Simulation summary

crystal & space group & system & functional & average electron effective mass [m₀] \\
\hline
Ag2ZrWS6 & R3 & - & PBE & 0.51 \\
cubic AgPO$_{3}$ & Fd-3m & - & PBEsol & 0.32 \\
tetragonal HgZnSiSe$_{2}$S$_{2}$ & P-4 & - & PBE+D3(BJ) & 0.18 \\
orthorhombic Zn$_{4}$Te$_{2}$SSe & Amm2 & at 6 GPa & PBE+D3 & 0.14 \\